Calculated properties

Formula  Functional  Remark  Shortest N–Cu bond length between adsorbate and surface [Å]  Shortest Si–Cu bond length between adsorbate and surface [Å]  Shortest H–Cu bond length between adsorbate and surface [Å]  Maximum C–C bond distance in the adsorbate [Å]  Maximum C–N bond distance in the adsorbate [Å]  d(N–Si) in the adsorbate [Å]
SiH3N(C(CH3)(NCH(CH3)2))(CH(CH3)2) on Cu(111)  rev-vdW-DF2  a lower, chelated state may have been missed  2.09  2.34  1.65  1.53  1.51  1.81